[r2SCAN] amorphous In-Ga oxide (In:Ga = 1:5), Ga atom (bonded to 5 O; 3.39 Å from the defect) at interstitial H (charge -1; as a hydroxyl; nearest metals Ga at 2.3 Å, Ga at 2.6 Å, In at 2.7 Å, Ga at 2.8 Å and Ga at 3.1 Å) (remark: such values missed their lab check; a learned potential made the glass; metals trap two of the electrons, and in HSE06 such forms are almost never as stable as charge +1): gallium-71 quadrupolar coupling C_Q = 12.4 MHz, quadrupolar asymmetry parameter ηQ = 0.58
[LAK on r2SCAN geometries] a-GaZnO (Ga:Zn = 2:1), Ga atom (bonded to 4 O; 3.59 Å from the defect) at interstitial H (charge -1; as H on metal; nearest metals Zn at 1.7 Å, Zn at 1.7 Å, Ga at 2.5 Å, Ga at 3.1 Å and Ga at 3.3 Å) (remark: such values missed their lab check; a learned potential made the glass; usually not the lowest form at this charge; includes a lasting rearrangement of the glass): gallium-71 quadrupolar coupling C_Q = -6.5 MHz
[r2SCAN] a-InGaO (In:Ga = 1:2), Ga atom (neighbours O at 1.80, 1.92 and 1.92 Å; H at 1.55 Å; nearest metal Ga at 2.85 Å; 1.55 Å from the defect) at an O vacancy holding one H (charge -1; as H on metal; the missing O was bonded to 2 In and 1 Ga; nearest metals In at 1.9 Å, In at 1.9 Å, Ga at 1.9 Å, In at 3.3 Å and Ga at 3.5 Å) (remark: such values missed their lab check; a learned potential made the glass; metals trap two of the electrons, and in HSE06 such forms are almost never as stable as charge +1): gallium-71 quadrupolar coupling C_Q = 32.6 MHz, quadrupolar asymmetry parameter ηQ = 0.72
[LAK on r2SCAN geometries] amorphous Ga2O3, Ga atom (bonded to 4 O; 3.15 Å from the defect) at interstitial H (charge -1; as a hydroxyl; nearest metals Ga at 2.4 Å, Ga at 2.6 Å, Ga at 2.8 Å, Ga at 2.8 Å and Ga at 2.9 Å) (remark: such values missed their lab check; a learned potential made the glass; metals trap two of the electrons): gallium-71 quadrupolar coupling C_Q = 29.0 MHz
[HSE06 on r2SCAN geometries] amorphous InGaZnO_x (In/Ga/Zn molar ratio 1/4/1), Ga atom (bonded to 5 O; 3.95 Å from the defect) at interstitial H (charge +1; as a hydroxyl; nearest metals Zn at 2.4 Å, Ga at 2.5 Å, Ga at 2.5 Å, In at 2.7 Å and In at 2.8 Å) (remark: such values missed their lab check; a learned potential made the glass): gallium-71 quadrupolar coupling C_Q = 23.5 MHz
[HSE06 on r2SCAN geometries] amorphous InGaZnO_x (In/Ga/Zn molar ratio 2/3/1), Ga atom (bonded to 5 O; 3.10 Å from the defect) at an O vacancy holding one H (charge +1; as H on metal; the missing O was bonded to 2 In and 2 Ga; nearest metals In at 2.1 Å, Ga at 2.2 Å, Ga at 2.4 Å, In at 2.5 Å and Zn at 2.9 Å) (remark: such values missed their lab check; a learned potential made the glass; the sign means little, as η is near 1): gallium-71 quadrupolar coupling C_Q = 13.5 MHz
[r2SCAN] amorphous Ga-Zn oxide (Ga:Zn = 5:1), Ga atom (bonded to 5 O; to 4 O without the defect; 2.44 Å from the defect) at interstitial H (charge -1; as a hydroxyl; nearest metals Ga at 2.4 Å, Ga at 2.6 Å, Zn at 2.7 Å, Ga at 3.0 Å and Ga at 3.2 Å) (remark: such values missed their lab check; a learned potential made the glass; metals trap two of the electrons; includes a lasting rearrangement of the glass): gallium-71 quadrupolar coupling C_Q = 10.2 MHz, quadrupolar asymmetry parameter ηQ = 0.31
[r2SCAN] amorphous InGaZnO_x (In/Ga/Zn molar ratio 1/2/1), Ga atom (bonded to 4 O and 1 H; to 4 O without the defect; 1.81 Å from the defect) at interstitial H (charge -1; as H on metal; nearest metals In at 1.7 Å, Ga at 1.8 Å, Ga at 2.5 Å, Zn at 3.1 Å and Ga at 3.4 Å) (remark: such values missed their lab check; a learned potential made the glass; usually not the lowest form at this charge; includes a lasting rearrangement of the glass): gallium-71 quadrupolar coupling C_Q = 18.2 MHz, quadrupolar asymmetry parameter ηQ = 0.35
[r2SCAN] amorphous InGaZnO_x (In/Ga/Zn molar ratio 1/3/6), Ga atom (bonded to 4 O; 2.96 Å from the defect) at an O vacancy (charge +2; the missing O was bonded to 1 Ga and 2 Zn; nearest metals Zn at 2.3 Å, Zn at 2.4 Å, Zn at 2.9 Å, Ga at 3.0 Å and Ga at 3.1 Å) (remark: such values missed their lab check; a learned potential made the glass; includes a lasting rearrangement of the glass): gallium-71 quadrupolar coupling C_Q = 8.7 MHz, quadrupolar asymmetry parameter ηQ = 0.73